DFT results

HfO2 (Pca21), Sr on Hf's site by HSE06 (remark: the host's gap may be too narrow) → ε(-/2+) − Ev 0.85 eV, Ec − ε(-/2+) 5.22 eV, ε(2-/-) − Ev 1.06 eV, Ec − ε(2-/-) 5.02 eV
4H-SiC (P63mc), Al on C's site, in its lowest form at each charge by HSE06 (remark: the same atoms are lower as another defect; its two charges lie on unlike sites or axes; not checked against measurements) → acceptor ionization energy (-/0) 1.88 eV, pressure derivative of the (0/-1) level position above the valence-band maximum 9 meV/GPa, d[EC − ε(0/-1)]/dP -7 meV/GPa [experimental value: SiC (4H, P63mc): defect level above the valence band = 0.19 eV (for Al, acceptor, shallower of two levels, thermal admittance spectroscopy)]